r2SCAN gives Au in an interstitial position (Auᵢ) in 4H-silicon carbide (P6₃mc) (remark: the guest may have taken a host atom's site) an Au–C nearest-neighbour bond length for charge +2 of 2.06 Å.